clean W(110) surface, tetrakis(dimethylamido)hafnium adsorbed on a full inhibitor layer of 1,3-diisopropylimidazol-2-ylidene (bound by IiPr → C9H15N2* + ½ H2; 1.3 per nm²), 1.48 nm² cell / transition-state theory on r2SCAN+rVV10 (remark: not checked against measurements; the reference layer relaxed to a lower form; with estimated vibrations) / Arrhenius activation energy of molecular desorption at 250 °C 1.00 eV / log10 of the desorption prefactor of the molecularly adsorbed species in s⁻¹ at 250 °C 19.1 / log10 of the first-order rate constant for molecular desorption in s⁻¹ at 150 °C 7.2 / log10 of the first-order rate constant for molecular desorption in s⁻¹ at 250 °C 9.5 / log10 of the first-order rate constant for molecular desorption in s⁻¹ at 350 °C 11.0
amorphous SiO2 with 4.1 OH per nm², MoO2Cl2 adsorbed on a full inhibitor layer of (3-aminopropyl)triethoxysilane (bound by APTES + H* → SiC7H18NO2* + C2H6O; 1.4 per nm²), 1.45 nm² cell / transition-state theory on ωB97M-V//r2SCAN+rVV10 (remark: not checked against measurements; one patch of a glass that a learned potential made; the slab has a lower form; with estimated vibrations) / Arrhenius activation energy of molecular desorption at 400 °C 0.94 eV / log10 of the first-order rate constant for molecular desorption in s⁻¹ at 250 °C 9.3 / log10 of the first-order rate constant for molecular desorption in s⁻¹ at 400 °C 11.4 / log10 of the first-order rate constant for molecular desorption in s⁻¹ at 550 °C 12.6
a-Si3N4 with 4.3 NH2/nm² and 4.3 NH/nm², MoO2Cl2 adsorbed on a full inhibitor layer of phenol (bound by phenol → C6H5O* + H*; 1.7 per nm²), less one molecule per cell,, 1.16 nm² cell / transition-state theory on rev-vdW-DF2//r2SCAN+rVV10 (remark: not checked against measurements; one patch of a glass that a learned potential made; the slab has a lower form; with estimated vibrations) / Arrhenius activation energy of molecular desorption at 400 °C 1.22 eV / log10 of the first-order rate constant for molecular desorption in s⁻¹ at 250 °C 6.9 / log10 of the first-order rate constant for molecular desorption in s⁻¹ at 400 °C 9.5 / log10 of the first-order rate constant for molecular desorption in s⁻¹ at 550 °C 11.2
OH-terminated amorphous Al2O3 (7.2 OH nm⁻²), tetrakis(dimethylamido)hafnium adsorbed on a full inhibitor layer of bis(dimethylamino)dimethylsilane (bound by SiMe2(NMe2)2 + H* → SiC4H12N* + C2H7N; 1.8 per nm²), less one molecule per cell,, 1.11 nm² cell / transition-state theory on HSE06-D3(BJ)//r2SCAN+rVV10 (remark: not checked against measurements; crowded by its periodic images; one patch of a glass that a learned potential made; the slab has a lower form; with estimated vibrations) / Arrhenius activation energy of molecular desorption at 250 °C 1.45 eV / log10 of the first-order rate constant for molecular desorption in s⁻¹ at 150 °C 5.0 / log10 of the first-order rate constant for molecular desorption in s⁻¹ at 250 °C 8.3 / log10 of the first-order rate constant for molecular desorption in s⁻¹ at 350 °C 10.5
clean TiN(100), HfCl4 adsorbed on a full inhibitor layer of pyridine (bound by pyridine → C5H4N* + ½ H2; 4.5 per nm²), less one molecule per cell,, 1.78 nm² cell / transition-state theory on r2SCAN+rVV10 (remark: not checked against measurements; with estimated vibrations) / Arrhenius activation energy of molecular desorption at 250 °C 1.13 eV / log10 of the desorption prefactor of the molecularly adsorbed species in s⁻¹ at 250 °C 18.0 / log10 of the first-order rate constant for molecular desorption in s⁻¹ at 150 °C 4.5 / log10 of the first-order rate constant for molecular desorption in s⁻¹ at 250 °C 7.1 / log10 of the first-order rate constant for molecular desorption in s⁻¹ at 350 °C 8.8
OH-terminated amorphous HfO2 (6.7 OH nm⁻²), HfCl4 adsorbed on a full inhibitor layer of pyrrole (bound by pyrrole + OH* → C4H4N* + H2O; 3.3 per nm²), 1.19 nm² cell / transition-state theory on optB88-vdW//r2SCAN+rVV10 (remark: not checked against measurements; one patch of a glass that a learned potential made; with estimated vibrations) / Arrhenius activation energy of molecular desorption at 250 °C 1.00 eV / log10 of the first-order rate constant for molecular desorption in s⁻¹ at 150 °C 6.3 / log10 of the first-order rate constant for molecular desorption in s⁻¹ at 250 °C 8.6 / log10 of the first-order rate constant for molecular desorption in s⁻¹ at 350 °C 10.1
clean Ru(0001) surface, HfCl4 adsorbed on a full inhibitor layer of diethyl sulfide (bound by Et2S → C2H5S* + C2H5*; 2.5 per nm²), less one molecule per cell,, 1.57 nm² cell / transition-state theory on rev-vdW-DF2//r2SCAN+rVV10 (remark: not checked against measurements; with estimated vibrations) / Arrhenius activation energy of molecular desorption at 250 °C 2.38 eV / log10 of the first-order rate constant for molecular desorption in s⁻¹ at 150 °C -10.8 / log10 of the first-order rate constant for molecular desorption in s⁻¹ at 250 °C -5.3 / log10 of the first-order rate constant for molecular desorption in s⁻¹ at 350 °C -1.7
OH-terminated amorphous TiO2 (4.1 OH nm⁻²), tetrakis(dimethylamido)hafnium adsorbed on a full inhibitor layer of bis(dimethylamino)dimethylsilane (bound by SiMe2(NMe2)2 + H* → SiC4H12N* + C2H7N; 2.0 per nm²), 1.46 nm² cell / transition-state theory on optB88-vdW//r2SCAN+rVV10 (remark: not checked against measurements; one patch of a glass that a learned potential made; with estimated vibrations) / Arrhenius activation energy of molecular desorption at 250 °C 1.05 eV / log10 of the first-order rate constant for molecular desorption in s⁻¹ at 150 °C 6.6 / log10 of the first-order rate constant for molecular desorption in s⁻¹ at 250 °C 9.0 / log10 of the first-order rate constant for molecular desorption in s⁻¹ at 350 °C 10.6
clean Mo(110) surface, iodoethane adsorbed, 1.12 nm² cell / transition-state theory on optB88-vdW//r2SCAN+rVV10 (remark: not checked against measurements) / Arrhenius activation energy of molecular desorption at 250 °C 1.32 eV / log10 of the first-order rate constant for molecular desorption in s⁻¹ at 150 °C 0.5 / log10 of the first-order rate constant for molecular desorption in s⁻¹ at 250 °C 3.5 / log10 of the first-order rate constant for molecular desorption in s⁻¹ at 350 °C 5.5 / log10 of the first-order rate constant for molecular desorption in s⁻¹ at 450 °C 7.0
bare Cu(111), HfCl4 adsorbed on a full inhibitor layer of diethyl sulfide (bound by Et2S → C4H9S* + ½ H2; 2.7 per nm²), 1.48 nm² cell / transition-state theory on optB88-vdW//r2SCAN+rVV10 (remark: not checked against measurements; the inhibitors move aside, over an unknown barrier; with estimated vibrations) / Arrhenius activation energy of molecular desorption at 250 °C 0.78 eV / log10 of the first-order rate constant for molecular desorption in s⁻¹ at 150 °C 7.5 / log10 of the first-order rate constant for molecular desorption in s⁻¹ at 250 °C 9.3 / log10 of the first-order rate constant for molecular desorption in s⁻¹ at 350 °C 10.5